Calculations on the (104) face of DyPt₂Ge₂ [#139] with DFT-r2SCAN (remark: perhaps lowered by a distortion) yield a γ_surf of 0.87 J m-2.